Computed values

Ta$_2$Al$_3$Co$_3$ intermetallic (space group C222) | PBEsol | net magnetic moment: 0.1 μB/atom
BaCo$_2$F$_6$ (barium cobalt fluoride) (space group P$\bar{3}$1m), +0.8% uniaxial strain along [11-20] | r2SCAN0 | net magnetic moment: 0.7 μB/atom
MnF$_2$Cl$_2$ (space group P2/c), at 4.5 GPa | PBEsol | net magnetic moment: 0.6 μB/atom
Ba$_4$FeCoO$_6$ (barium iron cobalt oxide) (space group C2/m) | PBEsol | net magnetic moment: 0.3 μB/atom